Relaxed structures from a DFT study of Cu substituting for Si at the coincidence interface of tetragonal WSi2(110) with N-terminated TiN(111)

They can include metastable forms and reference structures, such as a clean host or a free molecule. Learned potentials proposed many of the starting structures, and made any amorphous part.

A slab (CuN36Si51Ti27W26), relaxed in r2SCAN with the first 30 atoms held:
141
Lattice="9.0291 0 0 4.4596 7.8509 0 0 0 35.81" pbc="T T F"
Ti 9.008 3.496 12.332
Ti 1.488 0.871 12.423
Ti 7.527 0.857 12.367
Ti 6.018 3.502 12.382
Ti 4.458 6.132 12.35
Ti 7.488 6.1 12.364
Ti 10.525 6.139 12.375
Ti 4.536 0.872 12.461
Ti 3.003 3.52 12.505
N 0.054 0.028 13.44
N 6.02 0.035 13.446
N 10.409 2.684 13.41
N 3.004 5.223 13.431
N 7.472 7.735 13.411
N 4.603 2.68 13.467
N 8.992 5.24 13.517
N 7.53 2.649 13.585
N 6.009 5.255 13.58
Si 9.947 2.996 15.145
W 7.517 4.397 15.073
Si 7.518 1.8 15.235
Si 5.136 3.008 15.206
Si 5.261 5.669 15.233
Si 9.708 5.662 15.187
Si 7.502 7.181 15.15
W 0.703 0.423 15.442
W 5.338 0.416 15.47
W 2.986 4.462 15.484
Si 2.984 1.752 15.637
Si 12.005 7.001 15.594
N 0.004 0.006 6.504
N 3.015 0.007 6.503
N 6.024 0.007 6.506
N 1.492 2.623 6.503
N 4.501 2.624 6.509
N 7.509 2.622 6.502
N 2.978 5.239 6.507
N 5.985 5.24 6.502
N 8.997 5.241 6.5
Ti 6.004 1.746 7.249
Ti 9.016 1.747 7.241
Ti 4.481 4.364 7.25
Ti 7.492 4.364 7.228
Ti 10.502 4.364 7.243
Ti 5.968 6.983 7.241
Ti 8.979 6.983 7.241
Ti 11.988 6.981 7.25
Ti 2.996 1.747 7.251
N 1.523 0.889 8.785
N 4.514 0.888 8.792
N 7.529 0.887 8.778
N 2.999 3.493 8.793
N 6.004 3.5 8.792
N 9.022 3.5 8.787
N 4.487 6.113 8.779
N 7.495 6.121 8.787
N 10.5 6.115 8.782
Ti 0.012 0.014 9.907
Ti 3.028 0.015 9.899
Ti 6.038 0.016 9.918
Ti 1.509 2.629 9.9
Ti 4.508 2.627 9.926
Ti 7.519 2.622 9.881
Ti 2.988 5.245 9.919
Ti 5.99 5.25 9.88
Ti 9.018 5.254 9.875
N 6.025 1.76 11.137
N 9.026 1.759 11.118
N 4.503 4.373 11.138
N 7.501 4.371 11.124
N 10.514 4.376 11.126
N 5.984 6.986 11.118
N 8.995 6.986 11.127
N 3.016 1.759 11.155
N 12.002 6.991 11.154
Si 8.593 5.018 17.497
Si 6.387 1.122 17.64
W 8.63 2.422 17.613
Si 6.395 3.739 17.563
Si 10.868 3.747 17.636
Si 4.116 5.025 17.646
W 6.353 6.332 17.615
Si 8.613 7.626 17.632
Si 1.86 1.099 17.709
W 4.14 2.426 17.689
W 10.854 6.336 17.697
Si 13.128 7.658 17.68
W 0.748 0.454 19.917
W 5.262 0.459 19.915
Si 3.014 1.77 19.92
Si 7.527 1.776 19.886
Si 5.253 3.074 19.922
Si 9.745 3.071 19.9
W 2.981 4.374 19.913
W 7.497 4.379 19.89
Si 5.244 5.693 19.887
Si 9.74 5.688 19.911
Si 7.471 6.984 19.893
Si 11.973 6.986 19.916
Si 1.868 1.105 22.178
Si 6.391 1.109 22.17
W 4.124 2.428 22.173
W 8.633 2.418 22.173
Si 6.383 3.73 22.176
Si 10.889 3.729 22.177
Si 4.096 5.031 22.175
Si 8.61 5.029 22.181
W 6.352 6.34 22.154
W 10.87 6.335 22.173
Si 8.61 7.656 22.185
Si 13.111 7.653 22.194
W 0.749 0.443 24.412
W 5.25 0.442 24.373
Si 2.996 1.75 24.448
Si 9.746 3.058 24.437
W 2.976 4.379 24.438
W 7.502 4.384 24.436
Si 5.241 5.685 24.427
Si 7.488 7.006 24.428
Si 7.489 1.751 24.547
Si 5.249 3.034 24.483
Si 9.756 5.692 24.483
Si 11.965 7.026 24.504
Si 4.126 5.125 26.648
W 6.339 6.361 26.601
Si 1.868 1.017 26.719
W 8.695 2.433 26.664
W 4.067 2.454 26.7
Si 6.398 3.546 26.699
Si 10.915 3.561 26.666
Si 8.535 5.191 26.662
Si 13.134 7.72 26.741
Si 8.734 7.765 26.685
W 10.863 6.254 26.765
Cu 6.964 0.735 28.192
W 9.754 4.46 28.623
Si 5.635 5.155 28.634
W 3.264 4.168 28.732
Si 7.631 3.041 28.85
Si 5.294 2.64 28.942
Si 11.172 6.405 29.277
